Cleavage along a (100) plane decorated with H interstitials in cubic Ir (No. 225) (H coverage of the plane 13.54 atoms nm⁻² or 1 per primitive 1×1 cell, no net cell charge, cleavage through a 1.92 Å interlayer gap) was studied in DFT-r2SCAN (remark: not checked against measurements), where its change in work of separation per H solute atom vs. the undoped crystal, without surface relaxation equals -1.97 eV, its σ_max of the rigid traction–separation curve equals 21.6 GPa and its change in peak cohesive stress (σ_max − σ_max,pure)/σ_max,pure equals -55.4 %.